According to GGA-PBEsol, monoclinic WP<sub>2</sub> (+2.25% shear, axes [010] and [100]) has an electronic DOS in a window of about ±0.2 eV centered on the Fermi energy of 0.274 states/eV per atom, a strain-induced change in total energy of 2.733 meV atom⁻¹ and a shear component of the stress tensor of 2.696 GPa.
According to rVV10, Ta2CrTe6 (C2/m) has an electronic DOS in a window of about ±0.2 eV centered on the Fermi energy of 0.663 states/eV per atom, a spin polarization around the Fermi energy of 15.36 % and a largest single-site spin moment (m<sub>max</sub>) of 2.833 μB.
According to r²SCAN, Sc<sub>4</sub>CGa<sub>2</sub> (No. 139) (lattice fixed to that of Y<sub>4</sub>CGa<sub>2</sub>) (remark: doubtful: the average over energy may be far from the value at the Fermi level itself, and can even change the other way) has an electronic DOS in a window of about ±0.2 eV centered on the Fermi energy of 0.277 states/eV per atom.
According to r²SCAN, CdGe<sub>2</sub>ZnO<sub>4</sub> (No. 65) has an electronic DOS in a window of about ±0.2 eV centered on the Fermi energy of 0.050 states/eV per atom.
At the GGA-PBEsol level, ScNi<sub>4</sub>Li (No. 216) shows an electronic DOS in a window of about ±0.2 eV centered on the Fermi energy of 0.896 states/eV per atom.
According to r²SCAN, KNbS<sub>3</sub> (No. 221) has an electronic DOS in a window of about ±0.2 eV centered on the Fermi energy of 0.381 states/eV per atom.
At the MS1 level, Zr5Au3 (P4/mmm) shows an electronic DOS in a window of about ±0.2 eV centered on the Fermi energy of 0.692 states/eV per atom.
According to LAK, NiCu2Al3 (P4/mmm) has an electronic DOS in a window of about ±0.2 eV centered on the Fermi energy of 0.188 states/eV per atom.
At the HSE06 level, AgAu4Sn (F-43m) shows an electronic DOS in a window of about ±0.2 eV centered on the Fermi energy of 0.413 states/eV per atom.
According to r²SCAN, TaTiW<sub>4</sub> (No. 12) (ε = +1.6% along [010], all other strain components zero) has an electronic DOS in a window of about ±0.2 eV centered on the Fermi energy of 0.694 states/eV per atom, a strain-induced change in total energy of 5.100 meV atom⁻¹ and a uniaxial tensile stress (negative in compression) of 6.300 GPa.
According to LDA, NiPd5Si3 (I-4m2) (-1.5% uniaxial strain along [100]) has an electronic DOS in a window of about ±0.2 eV centered on the Fermi energy of 0.519 states/eV per atom.
According to N12, Fe2CoB2 (Immm) has an electronic DOS in a window of about ±0.2 eV centered on the Fermi energy of 0.802 states/eV per atom, a spin polarization around the Fermi energy of -27.65 % and a largest single-site spin moment (m<sub>max</sub>) of 1.583 μB.
According to LDA, theta-TaN (under biaxial strain of -3.6% in the (10-10) plane) has an electronic DOS in a window of about ±0.2 eV centered on the Fermi energy of 0.066 states/eV per atom, a strain-induced change in total energy of 79.76 meV atom⁻¹ and an average of the two in-plane principal stresses (tension taken as positive) of -35.45 GPa.
At the AM05 level, FePb (P6/mmm) (spins 120° order) shows an electronic DOS in a window of about ±0.2 eV centered on the Fermi energy of 1.272 states/eV per atom, a largest single-site spin moment (m<sub>max</sub>) of 1.901 μB and a relative energy ΔE (FM start = 0) of 176.1 meV per Fe atom.
At the LDA level, PdCu (No. 166) shows an electronic DOS in a window of about ±0.2 eV centered on the Fermi energy of 0.445 states/eV per atom and an average band velocity magnitude at E<sub>F</sub> of 6.654 10⁵ m/s.
According to GGA-PBEsol, Lu<sub>6</sub>MnAs<sub>2</sub> (No. 189) (lattice fixed to that of Sc<sub>6</sub>MnAs<sub>2</sub>) has an electronic DOS in a window of about ±0.2 eV centered on the Fermi energy of 0.762 states/eV per atom.